Calculated properties

Calculations on CsYO2 (space group P4mm) with MACE-MPA-0 (machine-learned potential) (remark: without LO-TO splitting) yield a highest zone-center phonon frequency of 356 cm-1.

With SevenNet-0 (machine-learned potential), we obtain for the strontium calcium nickel arsenide SrCaNi₄As₄ (space group C2/m) (uniaxial ε_[100] = +3%, ε⊥ = 0) an energy relative to the unstrained cell of 4.306 meV/atom and a uniaxial stress, positive in tension of 2.358 GPa.